Within revTPSS, Na2GeBrCl3 in Amm2 is found to have a ΔE$_{f}$ of -1.38 eV per atom.

IrCoGeSi in Pmn2$_{1}$ was studied in r2SCAN, where its ΔE$_{f}$ equals -0.36 eV per atom.

Within OFR2, Ti$_{2}$V in P-3m1 is found to have a ΔE$_{f}$ of 0.12 eV per atom.

HfRh$_{2}$Zn in Fm-3m was studied in SCAN+rVV10, where its ΔE$_{f}$ equals -0.95 eV per atom.

Within MACE-MPA-0 (machine-learned potential), Ge6S2Se3Te in P2/m is found to have a ΔE$_{f}$ of -0.18 eV per atom.

LiAsF$_{6}$ in Fm-3m was studied in PET-MAD-S 1.6 (machine-learned potential), where its ΔE$_{f}$ equals -2.58 eV per atom.

Ti$_{5}$Ru$_{3}$ in P4/mmm was studied in PBEsol, where its ΔE$_{f}$ equals -0.59 eV per atom.

Within PBEsol, Ga$_{4}$BP$_{5}$ in I-4m2 is found to have a ΔE$_{f}$ of -0.28 eV per atom.

Within optB88-vdW, Ba2IrZnN in P4/mmm is found to have a ΔE$_{f}$ of -0.65 eV per atom.

AuAg$_{2}$Zn in P4/mmm was studied in r2SCAN+SOC, where its ΔE$_{f}$ equals -0.09 eV per atom.

Cs$_{3}$AuBr$_{2}$ in I4/mmm was studied in rev-vdW-DF2, where its ΔE$_{f}$ equals -1.44 eV per atom.

Within HSE06, YGeS in P4/nmm is found to have a ΔE$_{f}$ of -1.49 eV per atom.